{"compound": "orthorhombic WRuAl₂", "space_group": "#63", "method": "PET-MAD-S 1.6 (machine-learned potential)", "incompressibility [GPa]": 184}
{"compound": "orthorhombic CuIrSnS₄", "space_group": "#74", "method": "DFT-PBEsol", "incompressibility [GPa]": 98}
{"compound": "orthorhombic BaScAgTe₃", "space_group": "#63", "method": "PET-MAD-S 1.6 (machine-learned potential)", "incompressibility [GPa]": 40}
{"compound": "trigonal CaSnTeO₆", "space_group": "#149", "method": "optPBE-vdW", "incompressibility [GPa]": 97}
{"compound": "monoclinic Mo₃S₅Te", "space_group": "#8", "method": "GFN1-xTB (tight binding)", "remark": "doubtful: it relaxed to a cell whose proportions differ from the given one's by over 8%", "incompressibility [GPa]": 65}
{"compound": "orthorhombic YScGa₂", "space_group": "#38", "method": "DFT-PBEsol", "incompressibility [GPa]": 77}
{"compound": "trigonal Cs₂Mg₂Si₂O₇", "space_group": "#162", "method": "DFT-PBEsol", "incompressibility [GPa]": 109}
{"compound": "monoclinic Cu₂InGaO₄", "space_group": "#12", "method": "DFT-PBEsol", "incompressibility [GPa]": 148}
{"compound": "rhombohedral LiMgSeI", "space_group": "#160", "method": "DFT-PBEsol", "incompressibility [GPa]": 30}
{"compound": "orthorhombic YBO₂S", "space_group": "#36", "method": "SevenNet-l3i5 (machine-learned potential)", "incompressibility [GPa]": 58}
{"compound": "orthorhombic HfTa₂NbC₄", "space_group": "#25", "method": "DFT-PBEsol", "incompressibility [GPa]": 314}
{"compound": "hexagonal Eu₂Cu₂SiGe", "space_group": "#187", "method": "DFT-r2SCAN", "incompressibility [GPa]": 68}